First-principles data

| Compound | Case | Functional | Remark | Result |
|---|---|---|---|---|
| amorphous phase of In-Ga-Zn-O with 1:2:1 cation stoichiometry | O atom (bonded to 1 In and 2 Ga; to 1 In, 2 Ga and 1 Zn without the defect; 2.62 Å from the defect) at an O vacancy (charge +2; the missing O was bonded to 2 In and 1 Ga; nearest metals In at 2.4 Å, Ga at 2.6 Å, Ga at 2.8 Å, In at 3.0 Å and Ga at 3.2 Å) | HSE06 on r²SCAN geometries | such values missed their lab check; a learned potential made the glass | quadrupole coupling C_Q of ¹⁷O 4.63 MHz |
| amorphous InGaZnO4 generated with a cooling rate of 270 K/ps | O atom (bonded to 2 In and 1 Zn; 3.99 Å from the defect) at an O vacancy (charge +2; the missing O was bonded to 2 Ga and 1 Zn; nearest metals Ga at 2.1 Å, Ga at 2.7 Å, Zn at 2.7 Å, Ga at 3.4 Å and Zn at 3.9 Å) | HSE06 on r²SCAN geometries | such values missed their lab check; a learned potential made the glass; the sign means little, as η is near 1 | quadrupole coupling C_Q of ¹⁷O 4.49 MHz |
| amorphous phase of In-Ga-Zn-O with 2:2:1 cation stoichiometry | O atom (bonded to 1 In and 3 Ga at 1.85 to 2.36 Å), undefected host, quenched structure no. 5 | r²SCAN with semicore states | such values missed their lab check; a learned potential made the glass | quadrupole coupling C_Q of ¹⁷O 2.94 MHz |
| amorphous phase of In-Ga-Zn-O with 4:2:3 cation stoichiometry | O atom (bonded to 1 In, 1 Ga and 1 Zn at 1.88 to 2.11 Å), undefected host, quenched structure no. 3 | HSE06 on r²SCAN geometries | such values missed their lab check; a learned potential made the glass; the sign means little, as η is near 1 | quadrupole coupling C_Q of ¹⁷O 4.30 MHz |
| amorphous phase of In-Ga-Zn-O with 1:1:2 cation stoichiometry | O atom (bonded to 1 In and 2 Zn; 2.73 Å from the defect) at interstitial H (charge -1; as H on metal; nearest metals Ga at 1.6 Å, Zn at 2.1 Å, Ga at 2.6 Å, Zn at 2.7 Å and Ga at 3.1 Å) | r2SCAN | such values missed their lab check; a learned potential made the glass; usually not the lowest form at this charge | quadrupole coupling C_Q of ¹⁷O 5.18 MHz; field-gradient asymmetry η 0.77 |
| amorphous phase of In-Ga-Zn-O with 5:1:6 cation stoichiometry | O atom (bonded to 1 In, 1 Ga and 2 Zn; 2.89 Å from the defect) at an O vacancy (charge 0; the missing O was bonded to 1 In, 1 Ga and 2 Zn; nearest metals Ga at 1.5 Å, In at 2.0 Å, Zn at 2.1 Å, Zn at 2.8 Å and Zn at 2.9 Å) | HSE06 on r²SCAN geometries | such values missed their lab check; a learned potential made the glass | quadrupole coupling C_Q of ¹⁷O 4.32 MHz |
| am-In2O3 | O atom (bonded to 3 In; 3.21 Å from the defect) at an O vacancy (charge +2; the missing O was bonded to 4 In; nearest metals In at 2.3 Å, In at 2.5 Å, In at 2.5 Å, In at 2.6 Å and In at 3.1 Å) | r2SCAN | such values missed their lab check; a learned potential made the glass | quadrupole coupling C_Q of ¹⁷O 4.46 MHz; field-gradient asymmetry η 0.26 |
| amorphous phase of In-Ga-Zn-O with 3:1:2 cation stoichiometry | O atom (bonded to 1 Ga and 2 Zn; to 1 In, 1 Ga and 2 Zn without the defect; 1.51 Å from the defect) at interstitial H (charge -1; as a hydroxyl; nearest metals Zn at 2.5 Å, Ga at 2.6 Å, Zn at 2.6 Å, Zn at 2.6 Å and In at 2.7 Å) | HSE06 on r²SCAN geometries | such values missed their lab check; a learned potential made the glass; it may ionize in a larger cell; metals trap two of the electrons, and in HSE06 such forms are almost never as stable as charge +1; includes a lasting rearrangement of the glass; the sign means little, as η is near 1 | quadrupole coupling C_Q of ¹⁷O 3.24 MHz |
| amorphous In-Ga-O with In:Ga = 1:2 | O atom (bonded to 2 In and 2 Ga; 3.02 Å from the defect) at an O vacancy holding one H (charge +1; as H on metal; the missing O was bonded to 4 Ga; nearest metals Ga at 1.8 Å, Ga at 2.0 Å, Ga at 2.2 Å, Ga at 2.2 Å and Ga at 3.3 Å) | r2SCAN | such values missed their lab check; a learned potential made the glass | quadrupole coupling C_Q of ¹⁷O -1.76 MHz; field-gradient asymmetry η 0.47 |
| amorphous phase of In-Ga-Zn-O with 2:1:1 cation stoichiometry | O atom (bonded to 3 In; 3.36 Å from the defect) at interstitial H (charge +1; as a hydroxyl; nearest metals In at 2.6 Å, Ga at 2.6 Å, In at 2.6 Å, Ga at 2.6 Å and In at 2.9 Å) | LAK on r²SCAN geometries | such values missed their lab check; a learned potential made the glass; includes a lasting rearrangement of the glass | quadrupole coupling C_Q of ¹⁷O 5.45 MHz |
| amorphous In-Zn-O with In:Zn = 5:1 | O atom (bonded to 2 In and 2 Zn at 1.89 to 2.28 Å), undefected host, quenched structure no. 1 | r2SCAN | such values missed their lab check; a learned potential made the glass | quadrupole coupling C_Q of ¹⁷O -2.33 MHz; field-gradient asymmetry η 0.17 |
| amorphous phase of In-Ga-Zn-O with 1:1:4 cation stoichiometry | O atom (bonded to 1 Ga and 3 Zn; 2.90 Å from the defect) at an O vacancy holding one H (charge -1; as H on metal; the missing O was bonded to 4 Zn; nearest metals Zn at 1.9 Å, Zn at 2.1 Å, Zn at 2.1 Å, Zn at 2.8 Å and Zn at 3.0 Å) | HSE06 on r²SCAN geometries | such values missed their lab check; a learned potential made the glass; it may ionize in a larger cell; metals trap two of the electrons, and in HSE06 such forms are almost never as stable as charge +1 | quadrupole coupling C_Q of ¹⁷O 2.39 MHz |
| amorphous phase of In-Ga-Zn-O with 3:2:1 cation stoichiometry | O atom (bonded to 4 In; 2.90 Å from the defect) at an O vacancy holding two H (charge +2; as one H on metal and a hydroxyl; the missing O was bonded to 2 In, 1 Ga and 1 Zn; nearest metals Ga at 1.9 Å, Zn at 2.4 Å, In at 2.7 Å, In at 3.0 Å and In at 3.7 Å) | HSE06 on r²SCAN geometries | such values missed their lab check; a learned potential made the glass; the sign means little, as η is near 1 | quadrupole coupling C_Q of ¹⁷O 2.67 MHz |
| amorphous In-Zn-O with In:Zn = 1:3 | O atom (bonded to 2 In and 2 Zn; 3.54 Å from the defect) at interstitial H (charge -1; as H on metal; nearest metals Zn at 1.7 Å, In at 1.9 Å, Zn at 2.6 Å, Zn at 2.8 Å and Zn at 3.2 Å) | LAK on r²SCAN geometries | such values missed their lab check; a learned potential made the glass; usually not the lowest form at this charge | quadrupole coupling C_Q of ¹⁷O -2.01 MHz |
| amorphous phase of In-Ga-Zn-O with 1:3:2 cation stoichiometry | O atom (bonded to 2 Ga and 1 Zn; 3.98 Å from the defect) at interstitial H (charge -1; as a hydroxyl; nearest metals Zn at 2.3 Å, Ga at 2.4 Å, Ga at 2.4 Å, In at 2.8 Å and In at 3.2 Å) | HSE06 on r²SCAN geometries | such values missed their lab check; a learned potential made the glass; metals trap two of the electrons, and in HSE06 such forms are almost never as stable as charge +1; includes a lasting rearrangement of the glass | quadrupole coupling C_Q of ¹⁷O 5.67 MHz |
| amorphous In-Ga-Zn oxide (In:Ga:Zn = 4:1:1) | O atom (bonded to 3 In; to 3 In and 1 Zn without the defect; 3.50 Å from the defect) at interstitial H (charge -1; as a hydroxyl; nearest metals In at 2.3 Å, Zn at 2.4 Å, In at 2.6 Å, In at 2.7 Å and In at 3.4 Å) | r2SCAN | such values missed their lab check; a learned potential made the glass; it may ionize in a larger cell; metals trap two of the electrons, and in HSE06 such forms are almost never as stable as charge +1; includes a lasting rearrangement of the glass | quadrupole coupling C_Q of ¹⁷O 4.46 MHz; field-gradient asymmetry η 0.50 |
| amorphous phase of In-Ga-Zn-O with 5:1:3 cation stoichiometry | O atom (bonded to 2 In and 2 Zn; 2.92 Å from the defect) at interstitial H (charge -1; as H on metal; nearest metals In at 1.8 Å, In at 2.3 Å, In at 2.4 Å, Zn at 2.7 Å and In at 3.4 Å) | r2SCAN | such values missed their lab check; a learned potential made the glass; usually not the lowest form at this charge; includes a lasting rearrangement of the glass | quadrupole coupling C_Q of ¹⁷O 1.55 MHz; field-gradient asymmetry η 0.79 |